crystal; symmetry; system; method; remark; result
α-cristobalite SiO2(101) surface with 4.9 single silanol groups per nm²; -; "surface O atom (bonded to H and Si, and to V of the adsorbate; level with the adsorbate-free surface's top heavy atom) beside the adsorbed product of the step O-VCl3* + H2O + H2O → O-VCl2(OH)* + HCl + H2O (earlier: VCl4 binds at O-H and loses Cl as HCl), coverage 0.61 × 10¹⁴ cm⁻²"; r²SCAN+rVV10; the product may have lower forms; "O–H bond length 0.97 Å; O–Si bond length 1.66 Å; length of the O-V bond to the adsorbed species 2.25 Å"
Al7BN8; Cm, No. 8; Cr on the Al site, chemically ordered alloy, 4b site, 4 N neighbors, mean bond length 1.90 Å; DD-RSH-CAM; "less sure for a partly filled d or f shell; this method missed its lab check"; "double acceptor level (−/2−) above E_v 5.20 eV; double acceptor level (−/2−) below E_c 0.69 eV"
Ir; Fm-3m, No. 225; substitutional Be on the Ir site at the maximum of the generalized stacking fault energy (GSFE) curve for 1/6[11-2] slip on the (111) plane; PBEsol on r²SCAN geometries; not checked against measurements; "segregation energy at the site closest to the fault plane (negative = bound) -0.109 eV; E_seg at the near-fault site favoured by r2SCAN but not by this method, negative for binding -0.074 eV"
reaction Si2H6* → 2 SiH3* on Rh(211) precovered with 1.7 hfac per nm²; -; 1.78 nm² cell, hfac: hexafluoroacetylacetonate; harmonic transition-state theory on rev-vdW-DF2; "this method missed its lab check on clean surfaces' barriers; an adsorbed state may be short-lived; the layer has a lower arrangement that the search missed; the layer rearranges into a higher form than its reference, and a lower one may exist; the search may have missed a lower arrangement of the layer; the path may rise further; only an estimate, as no saddle converged"; log10 of the site-normalized backward rate constant in s⁻¹ at unit coverages, 300 °C -29.8
C-type Dy2O3; -; Nb on the Dy site, substitutional site 8a, coordination number 6 with O ligands, mean bond length at the site 2.28 Å; hybrid DFT (HSE06); -; "d_NN(Nb–O) at q = -1 2.30 Å; Nb off-site displacement, q = -1 0.01 Å"
β-Si3N4(0001) with 6.0 OH and 6.0 NH per nm²; -; "band of the rock of CH3 bonded to N (mixed with the antisymmetric deformation of CH3 bonded to N; the highest in wavenumber of 3 such; 3 modes per cell) at the reacting site after the step O-H* + Hf(NMe2)4 → O-Hf(NMe2)3* + HNMe2, 1.5 nm² cell"; rev-vdW-DF2; "such values missed their lab check in r2SCAN+rVV10; the product may have lower forms"; intensity-weighted mean harmonic frequency 1245 1/cm
GaN(10-10) slab with a single H adsorbed on every top-layer N and a single NH2 on every top-layer Ga; -; band of the antisymmetric N-H stretch of weakly hydrogen-bonded NH2 bonded to Ga and Hf (one mode per cell) at the reacting site after the step N-H* + HfCl4 → N-HfCl3* + HCl, 1.0 nm² per periodic cell; r²SCAN+rVV10; the product may have lower forms; "mean length of the bonds involved in the stretch 1.021 Å; Cartesian spring constant between the bonded atoms along the internuclear axis 39.1 eV/Å²; hydrogen-to-nitrogen distance in the hydrogen bond 2.54 Å"
a single Zn adatom on Si(100)-(2×1), with one Cl on each dimer atom; -; -; DFT (PBEsol); the same calculation in r2SCAN+rVV10 missed its lab check on metal adatoms; atomic adsorption energy with respect to the isolated atom (negative means binding) -0.529 eV